Simulation summary

pristine CoSi2(111) terminated by a complete Si–Co–Si triple layer, surface Co atom (bonded to 7 Si, and to Cl of the adsorbate; 0.5 Å below the adsorbate-free surface's top heavy atom; one of 2 alike) beside reacted SOCl2 (split into OS (on Co and Si) and 2 × Cl (on Co and Si)), θ = 0.91 nm⁻² by r2SCAN on r2SCAN+rVV10 geometries (remark: other products may be lower) → ground-state Bader charge of Co -0.82 e, Bader atomic charge q(Co) in the core-hole final state, hole charge counted -0.56 e, difference between the highest and lowest initial-state Co 2p3/2 shifts of like atoms 0.06 eV
clean Co(0001), surface Co atom (bonded to 9 Co, and to Si and Cl of the adsorbate; 0.2 Å above the adsorbate-free surface's top heavy atom) beside reacted SiCl4 (split into Cl2Si (on Co) and 2 × Cl (on Co)), θ = 1.19 nm⁻² by r2SCAN on r2SCAN+rVV10 geometries (remark: other products may be lower) → ground-state Bader charge of Co 0.01 e, Bader atomic charge q(Co) in the core-hole final state, hole charge counted -0.07 e, ground-state local spin moment of Co 1.60 Bohr magnetons, spin moment on the cobalt atom in the core-hole final state 0.35 Bohr magnetons
tantalum boride TaB2 (space group P6/mmm, no. 191), Co-for-Ta substitution by r2SCAN → Bader charge on Co 0.23 e, local magnetic moment on Co 0.0 Bohr magnetons, relaxation volume ΔV_rel -0.8 Å³, closest Co-B contact 2.02 Å
niobium carbide NbC (space group Fm-3m, no. 225), Co-for-C substitution by r2SCAN → Bader charge on Co -1.18 e, local magnetic moment on Co 0.0 Bohr magnetons, relaxation volume ΔV_rel 6.4 Å³, closest Co-Nb contact 2.36 Å